[PBEsol] monoclinic Hg2PdK2Cl8 (C2/m), under biaxial strain of +3% in the (100) plane, other dimensions fixed (remark: doubtful): mean electron effective mass = 1.48 m_e
[WC] cubic beryllium telluride (F-43m), uniaxial strain ε = +2.4% along [110]: mean electron effective mass = 0.36 m_e
[GLLB-SC] rhombohedral MgPSe3 (R-3): mean electron effective mass = 0.65 m_e
[PBEsol] Cu2MgCl4 (Aem2), at 1 GPa: mean electron effective mass = 0.34 m_e